First-principles data

crystal, symmetry, functional, remark, result
NaGaSi, "P4/nmm, No. 129", DFT (r2SCAN), -, density 3.23 g/cm³; energy above competing phases 74 meV/atom; cohesive energy 2.93 eV/atom; states at Fermi level 0.17 per eV per atom
CaMgMnO4, Pmc21, r2SCAN+U, the magnetic order is undecided, net magnetic moment 0.43 μB/atom